DFT results

reaction HI* → H* + I* on Ru(0001) precovered with 1.3 hfac per nm², 1.59 nm² cell, hfac: hexafluoroacetylacetonate by RPBE//rev-vdW-DF2 (remark: any barrier to entering the layer is left out; the saddle is mainly another motion than the bond's breaking) -> energy of the transition state relative to the gas-phase reactant -0.14 eV
rutile SnO2 (P42/mnm), As on O's site, charge +3, As relaxed off the site, like an interstitial beside a vacancy by DFT-PBEsol -> distance from As to O (the 2 nearest O among the neighbors of As and of its starting site) 1.85 Å, stretching force constant between As and O (the 2 nearest O among the neighbors of As and of its starting site) 12.2 eV/Å², distance from As to Sn (the nearest Sn among the neighbors of As and of its starting site) 2.49 Å, stretching force constant between As and Sn (the nearest Sn among the neighbors of As and of its starting site) 13.4 eV/Å², distance from As to O (the 3rd nearest O among the neighbors of As and of its starting site) 2.52 Å, stretching force constant between As and O (the 3rd nearest O among the neighbors of As and of its starting site) -1.0 eV/Å²
RuH(O)F3 + H2 → RuH2(O)F2 + HF (gas-phase protonolysis) by ωB97X-D3(BJ) -> H-H distance (reacting bond in the second reactant) 0.76 Å, H-H Mayer bond order (reacting bond in the second reactant) 1.00
a-InGaO (In:Ga = 2:1), O atom (neighbours Ga at 1.93 Å (which has 5 O), In at 2.16 Å (5 O), In at 2.20 Å (6 O), In at 2.25 Å (5 O); 2.39 Å from the defect) at an O vacancy holding one H (charge +1; as H on metal; the missing O was bonded to 2 In and 2 Ga; nearest metals Ga at 2.0 Å, In at 2.0 Å, In at 2.2 Å, Ga at 2.5 Å and Ga at 3.7 Å) by LAK ΔSCF on r2SCAN geometries (remark: not checked against measurements; a learned potential made the glass; without the cell's charged background, about 0.2 eV higher per unit of positive charge) -> core-level O 1s binding-energy shift (relative to its element's mean in the defect-free film) 0.46 eV
NbB2 (P6/mmm), O migration by the interstitial mechanism by r2SCAN+rVV10 on rescaled r2SCAN geometries (remark: not checked against measurements; the real crystal is probably full of vacancies, unlike this ideal one) -> migration barrier for diffusion in three dimensions (without zero-point energy) 1.30 eV, migration barrier for diffusion in three dimensions (with zero-point energy from r2SCAN) 1.26 eV
Al-substituted Mo site at the tetragonal MoSi2(110)–bcc Ta(110) coincidence-lattice interface, 1 solute per 1.06 nm², 3:7 surface unit cell match, twist angle 24.7°, Ta strain 1.4% and -3.1% by DFT-PBEsol (remark: the same calculation in r2SCAN missed its lab check; an idealized interface, with no sites tried inside the Ta; the conductor would break within itself first) -> Rice-Wang change in the work of separation per solute atom (negative if embrittling) (solute on the MoSi2 fracture surface) -1.38 eV
amorphous In-Ga-Zn-O (In:Ga:Zn = 2:1:2), O atom (bonded to 1 Ga and 2 Zn; 3.44 Å from the defect) at an O vacancy (charge 0; the missing O was bonded to 2 In and 1 Zn; nearest metals In at 1.7 Å, In at 1.9 Å, Zn at 2.0 Å, Zn at 2.9 Å and Ga at 3.6 Å) by HSE06 on r2SCAN geometries (remark: such values missed their lab check; a learned potential made the glass) -> quadrupole coupling C_Q of ¹⁷O 4.36 MHz
(La_Hf, V_O) defect pair at the 180° domain wall parallel to (110) in the polar orthorhombic Pca2₁ phase of Hf0.5Zr0.5O2, opposite tetragonal pattern in the two domains, no polar-layer offset, cation species alternating plane by plane along [001], defect complex of charge +1 at fractional coordinates (0, 0, 0) and (0.25, -0.25, -0.25) of the nonpolar parent phase, 3-fold oxygen site, one complex per 74 Å² of wall by r2SCAN+rVV10 (remark: not checked against measurements; the defect changes its form as the wall passes; a layer can be half reversed, so the wall's places are only nominal; the wall slides freely from some places; the wall is held partway through a step, so it depends on the defects' spacing; uncorrected for its images' field, which can attract the wall) -> binding energy to the wall (positive if they attract) 0.642 eV
Si-O bond breaking in silicon oxynitride (modeled by the cluster Si(NH2)3-OSiH3) by H2O with assistance from NH3 in aqueous solution, with 3 extra explicit water molecules and 1 M etchant, via an associative route by ωB97M-V/SMD//B3LYP-D4 (remark: this method missed its lab check; probably overstates the barrier, as another protonated group would leave first) -> gas-phase electronic part of the Gibbs energy barrier at 25 °C 14.7 kJ/mol, continuum solvation part of the Gibbs energy barrier at 25 °C 55.5 kJ/mol, zero-point part of the Gibbs energy barrier at 25 °C -3.1 kJ/mol, thermal enthalpy part of the Gibbs energy barrier at 25 °C -4.2 kJ/mol, entropic (-TΔS) part of the Gibbs energy barrier at 25 °C 10.6 kJ/mol
B(CH2CH3)2(CH3) + Zn(C2H5)2 → B(CH2CH3)3 + Zn(C2H5)(CH3) (gas-phase ligand exchange) by ωB97X-D3(BJ) -> transition-state entropy at 298 K and 1 bar (relative to the separated reactants, singlet path, step 2 of 2) -211.9 J/(mol K), zero-point contribution to the transition-state enthalpy (relative to the separated reactants, singlet path, step 2 of 2) 9.5 kJ/mol
theta-aluminum(III) oxide, hafnium incorporated on the aluminum sublattice paired with hydrogen at an interstitial site (Hf_Al–H_i), charge -1, spin 1/2, on the Al site with 6 O at a mean 1.93 Å, about Cs symmetry, nucleus: Al with 4 O at 1.77 to 1.86 Å, 2.88 Å from the atom with the most spin by DFT-HSE06 -> quadrupole coupling eQVzz/h of ²⁷Al -4.79 MHz, field-gradient asymmetry η 0.50, net spin on the atom (in its Voronoi cell) 0.200 electrons, net s spin on the atom (in its PAW sphere) 0.021 electrons, net p spin on the atom (in its PAW sphere) 0.036 electrons, net d spin on the atom (in its PAW sphere) 0.018 electrons
rhombohedral InGaZnO4 (R3m) with Ti substituting for 25% of the Zn (3.1×10²¹ dopants per cm³), ordered uncharged dopants of point symmetry m, crystal with separate gallium and zinc layers, r2SCAN-optimized lattice of the undoped material, spin-orbit effects ignored by DFT-r2SCAN (remark: not checked against measurements; another form is close in energy, and other methods may prefer it) -> magnetic moment per dopant 1 μB, magnetic moment on Ti 0.86 μB, magnetic moment on Ti's neighbors -0.02 μB
zinc monoxide (ZnO), silver incorporated on the zinc sublattice paired with indium incorporated on the zinc sublattice (AgZn–InZn), charge +1, spin 1/2, about C1 symmetry, nucleus: O with 3 Zn at 1.94 to 1.99 Å and 1 Ag at 2.06 Å, 2.06 Å from the atom with the most spin by r2SCAN on HSE06 geometries (remark: in a test radical the isotropic part was over 25% off the all-electron value) -> isotropic ¹⁷O hyperfine coupling a -25.8 MHz, axial ¹⁷O hyperfine coupling b (A∥ = a + 2b) -24.5 MHz
wurtzite AlN (P63mc), Ir on Al's site, charge -1, spin 3/2, about C3v symmetry, nucleus: Al with 4 N at 1.88 to 1.90 Å, 5.3 Å from the atom with the most spin, mean of 6 alike by DFT-HSE06 (remark: the isotropic part lacks core polarization) -> isotropic ²⁷Al hyperfine coupling a 1.08 MHz, axial ²⁷Al hyperfine coupling b (A∥ = a + 2b) 0.16 MHz
columbium (Nb), scandium on a lattice site (ScNb) by DFT-PBEsol (remark: a doubtful electronic state; this method missed its lab check) -> relaxation volume 3.4 Å³
monoclinic hafnium(IV) oxide (P21/c), palladium incorporated on the hafnium sublattice (PdHf), q = -1, S = 1/2, approximately C1 symmetry by DFT-HSE06 -> net spin on all the Hf atoms 0.02 electrons, net spin on all the O atoms 0.32 electrons, net spin on all the Pd atoms 0.66 electrons
short-circuited TiN(111)/Al0.67Sc0.33N(0001)/TiN(111) capacitor with a wurtzite film and Ti-terminated electrodes, 8 cation planes thick, ordered alloy with zigzag chains of the rarer cation, rock-salt TiN strained to fit the film, abrupt single-domain model, polarized from bottom to top, with one N vacancy in the layer of cation plane 7 from the bottom, one per 55 Å², neutral cell by r2SCAN+rVV10 (remark: not checked against measurements; the electrode is strained by up to 5.6%) -> distance from the emptied site to the nearest Sc (after relaxation) 2.12 Å, distance from the emptied site to the nearest Al (after relaxation) 1.96 Å
Nb segregant at the Ti-terminated Cu(111)/TiN(111) coincidence interface, most favorable segregation site, 1 solute per 0.66 nm², supercell with 4:3 surface cells, rotation angle 30°, in-plane strains in TiN of -2.4% and -2.4% by DFT-r2SCAN (remark: an idealized interface, with no sites tried inside the TiN) -> shortest Nb-Ti distance from the solute 2.52 Å, shortest Nb-Cu distance from the solute 2.54 Å, Bader charge of the Nb solute 0.63 e, Hirshfeld magnetic moment of the Nb solute 0.00 μB, Voronoi volume of the Nb solute 13.5 Å³
Ru replacing Ni at the Σ7 (321) symmetric tilt boundary about [-111] in CsCl-type NiAl, Ni substitutional site, 0.5 Å off the boundary plane, 1 solute/0.92 nm² by DFT-r2SCAN (remark: not checked against measurements) -> segregation energy from a substitutional site in bulk NiAl (negative if bound) -0.02 eV
hydroxylated α-cristobalite SiO2(101) (single silanols, 4.9 OH/nm²), reaction Ga-O-H* + Ti(OMe)4 → Ga-O-Ti(OMe)3* + MeOH (next cycle's ligand exchange; following O-H* + GaMe3 → O-GaMe2* + CH4 and then O-GaMe2* + H2O → O-GaMe(OH)* + CH4 and then O-GaMe(OH)* + H2O → O-Ga(OH)2* + CH4; the grafted Ga is bonded to one O and one OH of the surface), slab area 1.63 nm² per cell by r2SCAN+rVV10 (remark: the reference surface relaxed to a lower form; the starting fragment isn't quite the equation's; charges from the smooth valence density) -> Bader charge of the reacting Ti atom at the transition state 2.27 e
GaP (F-43m), recoiling P atom, bonded to 4 Ga, 144-atom cell at 0 K, kicked along [-0.08 -1 -0.75], 33° from pointing at a bonded neighbour, on a line that passes 0.6 Å from the P atom 3.8 Å ahead, one trajectory after a recoil of 20.6 eV by HSE06 on r2SCAN geometries (remark: not checked against measurements) -> energy stored in the relaxed damage 7.38 eV
amorphous In-Ga-Zn-O (In:Ga:Zn = 2:1:1), O atom (bonded to 1 In, 1 Ga and 2 Zn; 3.03 Å from the defect) at an O vacancy holding one H (charge -1; as H on metal; the missing O was bonded to 3 In and 1 Zn; nearest metals In at 1.8 Å, In at 2.1 Å, Zn at 2.2 Å, In at 2.3 Å and Ga at 3.2 Å) by HSE06 on r2SCAN geometries (remark: such values missed their lab check; a learned potential made the glass; it may ionize in a larger cell; metals trap two of the electrons, and in HSE06 such forms are almost never as stable as charge +1) -> quadrupole coupling C_Q of ¹⁷O 4.57 MHz
decomposition of surface-bound BH3 to surface-bound BH2 and H on Ir(111) with 7.8 coadsorbed Cl atoms per nm², cell cross-section 1.03 nm^2 by harmonic transition-state theory on RPBE//rev-vdW-DF2 (remark: the search may have missed a lower arrangement of the layer; any barrier to entering the layer is left out; the saddle is mainly another motion than the bond's breaking; further bonds break past the saddle) -> log10 of the reaction probability per collision from the gas (300 °C, if the layer doesn't block it) 0.0
Cu substituting for Al at the coincidence interface of RuAl(110) with Ta-terminated WC-type TaN(0001), one solute atom per 1.51 nm², matched at 6:10 surface cells, rotated by 24.7°, TaN strained by 1.6% and -0.5% by DFT-r2SCAN (remark: not checked against measurements; an idealized interface, with no sites tried inside the TaN; the host has moments that may be an artifact; its electronic state is unsure; may not be fully relaxed; the conductor would break within itself first) -> free-surface segregation energy from a substitutional site in bulk RuAl (negative if bound) (solute on the TaN fracture surface) 0.81 eV